DFT results

Task: estimate the HSE06 on r2SCAN geometries result for an In atom (with a share of the trapped electrons; neighbours O at 2.12, 2.13, 2.22 and 2.25 Å; nearest metal In at 2.85 Å; 1.96 Å from the defect) at an O vacancy (charge 0; the missing O was bonded to 3 In and 1 Zn; nearest metals In at 2.0 Å, In at 2.1 Å, In at 2.5 Å, Zn at 2.8 Å and In at 3.0 Å) in In-Zn-O in the amorphous phase (In:Zn at. ratio 2:1) (remark: such values missed their lab check, which had only other elements; a learned potential made the glass; it may ionize in a larger cell; the sign means little, as η is near 1).
Answer: quadrupole coupling C_Q of ¹¹⁵In 180 MHz and field-gradient asymmetry η 0.91

Q: What does HSE06 on r2SCAN geometries give for an In atom (bonded to 5 O; 3.83 Å from the defect) at an O vacancy (charge +2; the missing O was bonded to 2 In and 1 Ga; nearest metals Ga at 2.1 Å, In at 2.3 Å, In at 2.4 Å, In at 3.4 Å and In at 3.6 Å) in In-Ga-O in the amorphous phase (In:Ga at. ratio 2:1) (remark: such values missed their lab check, which had only other elements; a learned potential made the glass)?
A: The quadrupole coupling C_Q of ¹¹⁵In is -193 MHz.